Formula, Symmetry, Case, Theory, Calculated minimum direct band gap [eV]
ZnIn4P4Se, R3m, -, GGA-PBEsol, 0.512
Rb2CsTeH, P4/mmm, -, SCAN, 2.842
HfSiC2, Cm, -, HSE, 1.710
Mg4ZnSe5, R3m, "+3% uniaxial strain along [1-100], other dimensions held", HISS, 3.215
WSTe, R3m, "+2% biaxial strain in the (0001) plane, other dimensions held", HISS, 1.809
LiCo2IO6, R3, -, HSE, 2.513
rubidium hexafluoridobromate(V), R-3m, -, TPSSh, 5.025
NaLi2YAs2, P-3m1, -, vdW-DF-C09, 1.303